First-principles data

Q: What does r2SCAN molecular dynamics give for the recoil ejection of N from the surface of bare θ-TaN(0001), ending in Ta (T = 0 K, cell area A = 0.89 nm², E_recoil = 11.13 eV, outward and ⊥ surface, N bound to 6 substrate Ta atoms, height −1.47 Å relative to the topmost atom, single trajectory)?
A: The force pulling the N back (at 38.28 fs) is 4.42 eV/Å, the force pulling the N back (at 45.78 fs) is 2.21 eV/Å, the force pulling the N back (at 57.66 fs) is 0.95 eV/Å, the force pulling the N back (at 72.64 fs) is 0.41 eV/Å and the force pulling the N back (at 86.63 fs) is 0.19 eV/Å.

Task: estimate the ωB97M-V/C-PCM//B3LYP-D4 result for Ti-O bond breaking by F⁻(aq) in TiO₂ modeled as a Ti(OH)₃-OTi(OH)₃ cluster (3 additional explicit H₂O, etchant at 1 mol L⁻¹, path starting with binding of the new group at the metal center) (remark: this method missed its lab check; includes the metal's uptake of water; the metal may hold too few waters; forms with a further bridge, which can be much lower, were left out).
Answer: Gibbs energy of the first transition state relative to the separated reactants (Ti-F forms, 25 °C) -3.2 kJ/mol, Gibbs energy of the second transition state relative to the separated reactants (Ti-O breaks, 25 °C) 20.8 kJ/mol and Gibbs energy of the product complex relative to the separated reactants (25 °C) -7.5 kJ/mol

Task: estimate the PBEsol on HSE06 geometries result for a germanium–iron defect pair (GeGa–FeGa) in beta-Ga₂O₃ (charge 0, spin 2, on the Ga site with 4 O at a mean 1.84 Å and the Ga site with 6 O at a mean 2.00 Å, about C1 symmetry, nucleus: O with 3 Ga at 1.84 to 2.02 Å and 1 Fe at 2.19 Å, 2.19 Å from the atom with the most spin).
Answer: isotropic ¹⁷O hyperfine coupling a -9.73 MHz, axial ¹⁷O hyperfine coupling b (A∥ = a + 2b) -2.40 MHz and net spin on the atom (in its Voronoi cell) 0.053 electrons

Task: estimate the PBEsol + Kubo-Greenwood result for random vacancies on the Si sublattice of TiSi (titanium silicide) (Pnma, No. 62) (3.1 defects per 100 total sites or 6% of Si sites, initial moments parallel, no phonons, isotropic average, spin-up and spin-down conductivities summed) (remark: spin mixing could raise it; may be somewhat high, as the method gives the perfect crystal a resistivity too; the host has few or slow carriers, so it may be off severalfold; relaxed without spin).
Answer: residual resistivity 142 μΩ cm and residual resistivity per defect concentration 45 μΩ cm per % of sites

Task: estimate the TASK result for an As vacancy with added NH near the interface of Al2O3 on As-terminated In0.5Ga0.5As(001) (d = 1.1 Å into In₀.₅Ga₀.₅As, interface 1: upper As-term. In₀.₅Ga₀.₅As(001)/Al₂O₃) (remark: one site in one model; one charge is only metastable; includes a wider rearrangement of the stack; the same calculation in HSE06 missed its lab check).
Answer: transition level above valence band of In0.5Ga0.5As (+1/0) 1.45 eV and transition level above valence band of In0.5Ga0.5As (+1/-1) 0.96 eV

Q: What does RPBE//r2SCAN+rVV10 give for the etch step (*O)3Si(OCH3) + H2O(g) → (*O)3Si(OH) + CH3OH(g) (H2O replacing OCH3) on low-cristobalite SiO₂(101) with 4.9 OCH₃ per square nanometre (1.63 nm² surface cell) (remark: r2SCAN+rVV10 missed its lab check on barriers)?
A: The activation barrier (from the adsorbed state) is 1.78 eV, the transition-state energy (relative to the separated reactants) is 1.74 eV and the reverse barrier (from the adsorbed products) is 1.65 eV.

Q: What does rev-vdW-DF2 give for the band of the bend of OH bonded to two Hf (the 2nd highest in wavenumber of 4 such; one mode per cell) at the reacting site after the step O-H* + MoO2Cl2 → O-MoO2Cl* + HCl on hydroxyl-covered monoclinic HfO₂(001) with 7.6 bridged OH groups per nm² (cell area 1.1 nm²) (remark: such values missed their lab check in r2SCAN+rVV10; the product may have lower forms)?
A: The harmonic wavenumber is 1134 cm-1.

Task: estimate the LC-ωPBE-D3(BJ)/SMD//B3LYP-D4 result for the Si–N bond-breaking reaction between H₂PO₄⁻ and a cluster mimicking silicon nitride (SiH(OH)₂-NHSiH₃) under aqueous conditions (3 additional explicit water molecules, 1 M etchant, associative pathway, not the lowest path found) (remark: this method missed its lab check; rough, as a constrained structure stands in for a saddle; ωB97M-V's Si-N barriers are far below those from measured etch rates).
Answer: Gibbs energy barrier at 25 °C (largest rise from the reactants or any minimum reached first) 61.1 kJ/mol

Task: estimate the HSE06 hybrid DFT result for a single oxygen vacancy near the interface between (100)-oriented orthorhombic HfO₂ and the amorphous Al₂O₃ beneath it (5.9 Å from interface 1 on the orthorhombic HfO₂ side, site coordinated by 3 Hf) (remark: one site in one model; this method missed its lab check).
Answer: isotropic Hf-177 hyperfine coupling of the atom with the most spin (charge state +1) 158.0 MHz

Q: What does spin-polarized r2SCAN+rVV10 on geometries relaxed without spin give for an orthorhombic (Pca2_1) Hf₀.₅Zr₀.₅O₂(001) ferroelectric capacitor with W(110) electrodes at zero bias (film 8 cation planes thick, ordered alloying, bcc W at the film's in-plane lattice constant, sharp monodomain, cubic fluorite reference for P, Ru monolayer substituting the top electrode's film-side first plane) (remark: not checked against measurements; an electrode reconstructed)?
A: The energy difference between the polarities (polarized up minus down) is -0.57 J/m².

Task: estimate the r2SCAN+rVV10 result for a gain peak (mostly the Si-H stretch of SiH3 bonded to O; the 3rd highest in wavenumber of 3 such) in the infrared difference spectrum (after less before, reacting groups only, field normal to the surface, 20 cm-1 line width) of the step O-H* + SiH3(NiPr2) → O-SiH3* + HNiPr2 on amorphous InGaZnO₄ surface model (OH coverage = 6.9 nm⁻²) (cell area 1.2 nm²) (remark: not checked against measurements; one small patch, and a learned potential made the glass; the product may have lower forms).
Answer: infrared intensity gained (per cell, as that of one line of the same height) 1.9 km/mol

Task: estimate the HSE06 hybrid DFT result for an yttrium–aluminum defect pair (YLa–AlLa) in A-type La₂O₃ (charge +1, spin 1/2, about C1 symmetry, nucleus: La with 7 O at 2.37 to 2.87 Å, 2.58 Å from the atom with the most spin) (remark: a lower, rearranged state exists; the isotropic part lacks core polarization).
Answer: principal ¹³⁹La hyperfine value (smallest in size) -14.9 MHz, principal ¹³⁹La hyperfine value (middle in size) -16.2 MHz and principal ¹³⁹La hyperfine value (largest in size) -20.1 MHz

Task: estimate the r2SCAN+rVV10 result for 1L H-WTe₂ on polar 1L CuInP₂S₆ (√3×√3 on 1×1 cells, rotated by 30°, the polar layer strained to fit, as the polar layer's dipole switches from away from H-WTe2 to toward it) (remark: not checked against measurements).
Answer: change in energy -1.93 meV/Å², change in the electrostatic potential step (vacuum above minus below) 1.060 V, change in the valence band offset (H-WTe2's edge minus the polar layer's) -0.493 eV, change in the conduction band offset (H-WTe2's edge minus the polar layer's) -0.625 eV and change in the mean electrostatic potential at H-WTe2's atoms relative to the polar layer's 0.578 V

Task: estimate the binary-encounter-Bethe (BEB) theory on G0W0 levels//ωB97X-D3(BJ) result for gaseous Mn(SiH3)(CO)4 (name: tetracarbonyl(silyl)manganese) (remark: not checked against measurements).
Answer: total electron-impact ionization cross section at 10 eV 0.318 Å², total electron-impact ionization cross section at 12 eV 0.986 Å², total electron-impact ionization cross section at 15 eV 2.52 Å², total electron-impact ionization cross section at 20 eV 6.25 Å², total electron-impact ionization cross section at 30 eV 12.6 Å² and total electron-impact ionization cross section at 50 eV 18.2 Å²

Task: estimate the r2SCAN ΔSCF on r2SCAN+rVV10 geometries result for a surface Si atom (bonded to 3 Ge, and to Br of the adsorbate; 0.5 Å below the adsorbate-free surface's top heavy atom) beside reacted HBr (split into Br (on Si) and H (on Ge)) on adsorbate-free (100) surface of Si₀.₅Ge₀.₅ with p(2×2)-ordered tilted dimers (surface coverage 0.82 nm⁻²) (remark: its lab check passed, but had no case like this; one random arrangement of the alloy; other products may be lower).
Answer: core-level Si 2p3/2 binding energy (from the vacuum level of the adsorbate-free surface, calibrated to one measured line) 104.91 eV, core-level Si 2p3/2 binding-energy shift (relative to the substrate's own line) 0.70 eV, initial-state part of the Si 2p3/2 shift (relative to the substrate's own line) 0.56 eV and final-state (screening) part of the Si 2p3/2 shift (relative to the substrate's own line) 0.14 eV

Task: estimate the optB88-vdW//rev-vdW-DF2 result for the CHNH₂* → CNH₂* + H* step on Al-terminated D0₂₃-ZrAl₃(110) (remark: not checked against measurements).
Answer: reaction energy (each species adsorbed separately) 0.16 eV